Computed values

ωB97X-D3(BJ) predicts that the vapor-phase conversion of SiF4 and SiCl4 into SiClF3 and SiCl3F by exchange of ligands has a r(Si–Cl) for the bond formed in the first product of 2.00 Å, a first-product Mayer bond order for the newly created Si–Cl bond of 1.28, a Hirshfeld stockholder charge on the first product's silicon atom of 0.59 e, a r_Si–F (new bond in product 2) of 1.58 Å, a Mayer bond order of the new Si-F bond in the second product of 1.18 and a partial atomic charge of silicon in the second product (Hirshfeld method) of 0.42 e.